## In3SnBi in C2/m, (001) surface, 10.6 Å film
DFT-r2SCAN results
D(E) averaged from about 0.2 eV below to about 0.2 eV above E_F: 0.402 states/eV per atom

## Pd2Se3 in R-3c, neutral Vac_Pd, 30-site supercell, μ_Se at the Se-rich limit
DFT-PBEsol results
formation energy E_f: 0.55 eV

## Mn3Co2Pt2Ni5 in Pm, neutral Co-on-Mn antisite (next to 4 Co, 4 Ni and 4 Pt), 24-atom cell
r²SCAN+rVV10 results
D(E) averaged from about 0.4 eV below to about 0.4 eV above E_F: 0.636 states/eV per atom
electron spin polarization in an energy window around E_F: -47.95 %
total spin moment per cell: 37.38 μB
maximum local spin moment: 3.784 μB

## Ti2Sn3S10 in P-3m1, neutral Vac_S (site 2 of 5), 45-site supercell
HSE06+D3(BJ) results
computed largest spacing between adjacent energy levels near the Fermi level: 0.917 eV
computed E_LUMO − E_HOMO: 0.917 eV

## CdHgTe2 in P21/c, sheet, 2 layers
DFT (LDA) results
directionally averaged hole effective mass (harmonic mean): 0.292 mₑ

## TaW2MoAs6 in Cm, neutral W-on-As antisite (next to 1 Mo and 3 W), 30-atom cell, from the pure elements
MS-B86bl results
remark: doubtful: it includes the strain energy of another functional's geometry
formation energy E_f: 3.23 eV

## TiTaNb6 in Amm2
DFT-r2SCAN results
lattice parameter a: 4.612 Å
b-axis lattice constant: 6.628 Å
lattice parameter c: 9.370 Å

## VAu3 in P63/mmc
MS1 results
remark: not the ground state
magnetization M: 0.65 μB/atom

## double perovskite Sr2CuOsO6, (100) surface, slab thickness = 10.7 Å
r²SCAN+D3(BJ)-ATM results
electron affinity: 4.67 eV

## SnHfGe2O7 in C2
evGW0@r²SCAN results
computed largest spacing between adjacent energy levels near the Fermi level: 4.736 eV
computed E_LUMO − E_HOMO: 4.736 eV

## Cd3ZnS3Te in P3m1
DFT-PBEsol results
cell volume per atom: 25.4 Å^3/atom

## Ba3ScTi2O9 in P-3m1, neutral N_i, 30-site supercell
DFT (LDA) results
remark: doubtful
electron spin polarization in an energy window around E_F: -0.31 %

## ditantalum silicide (Ta2Si) in I4/mcm, Si-site vanadium, sublattice concentration 1/8
MACE-MPA-0 (machine-learned potential) results
substitution energy E_sub: 1.97 eV

## Ga6PAs3Sb2 in C2, Si substituting for Ga (next to 2 As, 1 P and 1 Sb), 1 in 24
DFT-r2SCAN results
remark: doubtful
substitution energy E_sub: 1.33 eV

## rubidium hexachlorotechnetate(IV) (Rb2TcCl6) in Fm-3m, neutral Vac_Cl, 36-site supercell
DFT (LDA) results
D(E) averaged from about 0.4 eV below to about 0.4 eV above E_F: 0.780 states/eV per atom

## Hg3Zn2Te5 in R3m, (11-20) surface, slab thickness = 9.0 Å
DFT (LDA) results
ionisation energy: 5.26 eV

## K2OsO2Cl4 in I4/mmm
HISS results
remark: doubtful: the cells may differ in a second way, such as a distortion that only some of them made, so their differences needn't come from the stated change
computed band-gap energy: 4.28 eV

## TiNbWAl9 in Cm, neutral Vac_Al (next to 8 Al, 3 Ti and 1 W), 36-site supercell
DFT-HSE06 results
D(E) averaged from about 0.4 eV below to about 0.4 eV above E_F: 0.227 states/eV per atom

## PbCdSnTe3 in Imm2, (100) surface, slab thickness = 8.8 Å
HSEsol+SOC results
ionisation energy: 4.71 eV

## WMo2Ru3 in P-6m2, (11-20) surface, slab thickness = 6.9 Å
GAM results
computed band-gap energy: 0.00 eV

## Ti3Pt3Ge2Si in P-62m
PET-OMat-S (machine-learned potential) results
cell volume per atom: 15.6 Å^3/atom

## WTi2SiC4 in Pm, B_C (next to 1 Si, 2 Ti and 1 W), sublattice concentration 1/16
SCAN+rVV10 results
remark: doubtful: it includes the strain energy of another functional's geometry
substitution energy E_sub: 1.24 eV

## neptunium dihydride (NpH2) in Fm-3m, Zr_Np, sublattice concentration 1/8
DFT-HSE06 results
remark: not the ground state; doubtful: the cells may be in different spin or electronic states, so their differences needn't come from the stated change
D(E) averaged from about 0.4 eV below to about 0.4 eV above E_F: 0.170 states/eV per atom
electron spin polarization in an energy window around E_F: -24.32 %
total spin moment per cell: 28.97 μB
maximum local spin moment: 3.165 μB

## Ir5CoAl4 in P4/mmm
DFT-PBEsol results
magnetization M: 0.28 μB/atom